Task: estimate the r²SCAN result for AuCu6Zn (P4/mmm) (on the lattice of NiCu6Zn).
Answer: ab-plane electron-phonon resistivity at 300 K 2.961 micro-ohm cm, phonon contribution to the c-axis resistivity at 300 K 2.601 micro-ohm cm, total EPC strength λ 0.155 and mean free path le of conduction electrons at 300 K 29.81 nm

Q: What does LDA give for PtPdNi₂Si₂ (P4mm) (+1.6% uniaxial strain along [001], other dimensions held)?
A: The DOS within ~0.2 eV of EF is 0.164 states/eV per atom, the energy relative to the unstrained structure is 3.768 meV/atom and the applied uniaxial stress (σ > 0 for tension) is 6.115 GPa.

Q: What does vdW-DF3-opt1 give for Zn₃IrSn₈ (Pm3̄m)?
A: The volume per atom is 23.6 Å³ per atom.

Task: estimate the SevenNet-0 (machine-learned potential) result for Hf₄CuGaC₂ (P6̄m2) (remark: without LO-TO splitting).
Answer: top zone-centre optical mode 514 1/cm